[ωB97M-V//r2SCAN+rVV10] MgF2(110), reaction Mg* + F* + HI(g) → MgI* + HF(g) at a top Mg atom (originally bonded to 5 F), 1.58 nm² supercell (remark: not checked against measurements): ΔE of ligand uptake = 0.48 eV
[r2SCAN-D4//ωB97X-D3(BJ)] PbO⁺ formation from gas-phase PbO2 (e⁻ + PbO2 → PbO⁺ + O + 2e⁻) (remark: not checked against measurements): thermochemical threshold Eth(0 K) = 10.99 eV
[HSE06-D3(BJ)//r2SCAN+rVV10] amorphous Al2O3 with 7.2 OH per nm², reaction InCp → In* + C5H5* (InCp = (cyclopentadienyl)indium), 1.11 nm² cell (remark: not checked against measurements; one patch of a glass that a learned potential made; other bonds change too; the slab has a lower form): adsorbed-product state energy with respect to the isolated reactants = -0.17 eV
[ωB97X-D3(BJ)] gaseous InMe2(OiPr)⁻, doublet, anion of: isopropoxodimethylindium: Hirshfeld spin on the isopropoxo ligand = 0.07
[ωB97M-V//ωB97X-D3(BJ)] gas-phase dissociation SiI(NMe2)2⁺ → SiI(NMe2) + NMe2⁺ (remark: not checked against measurements; a ground state's spin is unsure; the ion is taken intact, though it has a lower isomer): energy change on dissociation at 0 K = 5.05 eV
[DFT (r2SCAN)] amorphous In-Ga-Zn-O (In:Ga:Zn = 2:2:1), O atom (bonded to 1 In, 2 Ga and 1 Zn; 3.29 Å from the defect) at interstitial H (charge -1; as a hydroxyl; nearest metals Ga at 2.6 Å, In at 2.6 Å, Ga at 2.6 Å, In at 2.7 Å and Ga at 3.1 Å) (remark: not checked against measurements; a learned potential made the glass; it may ionize in a larger cell; metals trap two of the electrons, and in HSE06 such forms are almost never as stable as charge +1; without the cell's charged background, about 0.2 eV higher per unit of positive charge; with the core hole its sign may differ): initial-state O 1s core-level binding energy shift relative to the O average in the defect-free film = 0.43 eV, defect-induced initial-state shift in the O 1s binding energy of the same atom = 0.35 eV
[r2SCAN + T-matrix and Boltzmann transport] diamond-cubic Ge, S on a lattice site (S(Ge)), charge state +1, 1 unpaired electron, free-carrier scattering neglected (remark: this method missed its lab check on dopants that give free carriers; leaves out scattering by the defect's spin or reorientation; sensitive to a small gap between the defect's levels): phonon thermal conductivity at room temperature and a defect density of 1 × 10¹⁷ cm⁻³ = 60.3 W/m·K, lattice thermal conductivity (LTC) with 1 × 10^18 defects/cm^3 at room temperature = 59.3 W/m·K, κph (T = 300 K, n_def = 1 × 10¹⁹ cm⁻³) = 52.2 W/m·K, lattice thermal conductivity (LTC) with 1 × 10^20 defects/cm^3 at room temperature = 31.4 W/m·K, phonon thermal conductivity at room temperature and a defect density of 1 × 10²¹ cm⁻³ = 11.2 W/m·K
[DFT (r2SCAN)] SiO2 on a Si(001) substrate, Si dangling bond (backed by three Si, a model of the Pb1 centre) near the interface, 0.6 Å into the Si from interface 2, total charge 0, reaction: Si-H + HF → Si-F + H2 (remark: one path at one site in one model; not checked against measurements): initial-state energy relative to the isolated neutral passivated site and gas-phase HF = -0.15 eV, transition-state energy relative to the isolated neutral passivated site and gas-phase HF = 1.38 eV, ΔE(∞), reactants and products each at infinite separation = -0.93 eV